Calculated properties

Within transition-state theory on ωB97M-V//r2SCAN+rVV10 with a CCSD(T) cluster correction, the reaction O-SbI2* + H2O → O-SbI(OH)* + HI (co-reactant's ligand exchange; following O-H* + SbI3 → O-SbI2* + HI; the grafted Sb is bonded to one O of the surface) on α-cristobalite SiO2(101) with 4.9 single silanols per nm² (1.63 nm² cell) (remark: r2SCAN+rVV10 missed its lab check on barriers; a lower path may exist) is found to have a log10 of the rate of crossing the barrier in s⁻¹ (from the gas at 1 Torr, per free site, 100 °C) of -6.1, a log10 of the rate of crossing the barrier in s⁻¹ (from the gas at 1 Torr, per free site, 200 °C) of -4.6, a log10 of the rate of crossing the barrier in s⁻¹ (from the gas at 1 Torr, per free site, 300 °C) of -3.6, a log10 of the rate of crossing the barrier in s⁻¹ (from the gas at 1 Torr, per free site, 400 °C) of -2.9, a log10 of the rate constant of crossing the barrier in s⁻¹ (from the adsorbed state, 100 °C) of -3.4 and a log10 of the rate constant of crossing the barrier in s⁻¹ (from the adsorbed state, 200 °C) of -0.2. The etch step (*Si)3Si• + C2F6(g) → (*Si)3SiF + CF3(CF2)(g) (the dangling bond taking F from C2F6) on H/Si(111) at a coverage of one H on every top-layer Si atom (in-plane cell area of 1.15 nm²) was studied in transition-state theory on RPBE//r2SCAN+rVV10 (remark: r2SCAN+rVV10 missed its lab check on barriers; semilocal DFT tends to lower or remove radicals' barriers), where its log10 of the rate of crossing the barrier in s⁻¹ (from the gas at 1 Torr, per free site, 25 °C) equals -16.0, its log10 of the rate of crossing the barrier in s⁻¹ (from the gas at 1 Torr, per free site, 250 °C) equals -8.1 and its log10 of the rate of crossing the barrier in s⁻¹ (from the gas at 1 Torr, per free site, 600 °C) equals -3.7. Within transition-state theory on HSE06-D3(BJ)//r2SCAN+rVV10, the etch step (*Ge)(*GeH)2GeCl + HCl(g) → (*GeH)2GeCl2 + *GeH (HCl breaking the Ge-Ge back bond) on H/Ge(110) at a coverage of one H on every top-layer Ge atom (in-plane cell area of 1.36 nm²) (remark: r2SCAN+rVV10 missed its lab check on barriers) is found to have a log10 of the rate of crossing the barrier in s⁻¹ (from the gas at 1 Torr, per free site, 25 °C) of -26.1, a log10 of the rate of crossing the barrier in s⁻¹ (from the gas at 1 Torr, per free site, 250 °C) of -13.3, a log10 of the rate of crossing the barrier in s⁻¹ (from the gas at 1 Torr, per free site, 600 °C) of -6.4, a log10 of the rate constant of crossing the barrier in s⁻¹ (from the adsorbed state, 25 °C) of -20.6 and a log10 of the rate constant of crossing the barrier in s⁻¹ (from the adsorbed state, 250 °C) of -6.5. The ligand transfer F* + BCl3 → Cl* + BFCl2, which hands Cl to a top Al atom (originally bonded to 2 O and 2 F) on fluorinated alpha-Al₂O₃(0001), 10.2 F/nm² (cell area 1.37 nm²) was studied in transition-state theory on RPBE//r2SCAN+rVV10 (remark: r2SCAN+rVV10 missed its lab check on barriers; a lower path may exist; the starting site has a lower form), where its log10 of the rate of crossing the barrier in s⁻¹ (from the gas at 1 Torr, per free site, 150 °C) equals -6.0, its log10 of the rate of crossing the barrier in s⁻¹ (from the gas at 1 Torr, per free site, 250 °C) equals -4.6 and its log10 of the rate of crossing the barrier in s⁻¹ (from the gas at 1 Torr, per free site, 350 °C) equals -3.6. Within transition-state theory on HSE06-D3(BJ)//r2SCAN+rVV10, the etch step (*N)SiCl3 + Cl2(g) → *NCl + SiCl4(g) (Cl2 breaking the last Si-N back bond; once the site has reacted with 2 HCl) on β-phase Si₃N₄ (0001) surface functionalized with chlorine at 6.0 atoms/nm² and NH at 6.0 groups/nm² (in-plane cell area of 1.50 nm²) (remark: r2SCAN+rVV10 missed its lab check on barriers; a lower path may exist; includes the strain of a crowded layer) is found to have a log10 of the rate of crossing the barrier in s⁻¹ (from the gas at 1 Torr, per free site, 25 °C) of -34.6, a log10 of the rate of crossing the barrier in s⁻¹ (from the gas at 1 Torr, per free site, 250 °C) of -18.7, a log10 of the rate of crossing the barrier in s⁻¹ (from the gas at 1 Torr, per free site, 600 °C) of -10.2, a log10 of the rate constant of crossing the barrier in s⁻¹ (from the adsorbed state, 25 °C) of -28.5, a log10 of the rate constant of crossing the barrier in s⁻¹ (from the adsorbed state, 250 °C) of -11.4 and a log10 of the rate constant of crossing the barrier in s⁻¹ (from the adsorbed state, 600 °C) of -2.2. Within transition-state theory on RPBE//r2SCAN+rVV10, the etch step CH2F2(g) → CH2F (on 1 As) + F (on 1 In) (CH2F2 breaking its C-F bond) on unpassivated InAs(110) surface (in-plane cell area of 1.57 nm²) (remark: not checked against measurements) is found to have a log10 of the rate of crossing the barrier in s⁻¹ (from the gas at 1 Torr, per free site, 25 °C) of -18.0, a log10 of the rate of crossing the barrier in s⁻¹ (from the gas at 1 Torr, per free site, 250 °C) of -9.5 and a log10 of the rate of crossing the barrier in s⁻¹ (from the gas at 1 Torr, per free site, 600 °C) of -4.7. Within transition-state theory on rev-vdW-DF2//r2SCAN+rVV10, the reaction O-H* + WF6 → O-WF5* + HF (first ligand exchange) on fully Si–OH terminated 4H-SiC(0001) surface (surface supercell of 0.98 nm²) (remark: r2SCAN+rVV10 missed its lab check on barriers; a lower path may exist; on the hexagonally stacked one of this polytype's two terraces) is found to have a log10 of the rate of crossing the barrier in s⁻¹ (from the gas at 1 Torr, per free site, 100 °C) of -9.9, a log10 of the rate of crossing the barrier in s⁻¹ (from the gas at 1 Torr, per free site, 200 °C) of -7.9, a log10 of the rate of crossing the barrier in s⁻¹ (from the gas at 1 Torr, per free site, 300 °C) of -6.5, a log10 of the rate of crossing the barrier in s⁻¹ (from the gas at 1 Torr, per free site, 400 °C) of -5.5, a log10 of the rate constant of crossing the barrier in s⁻¹ (from the adsorbed state, 100 °C) of -1.3 and a log10 of the rate constant of crossing the barrier in s⁻¹ (from the adsorbed state, 200 °C) of 1.2.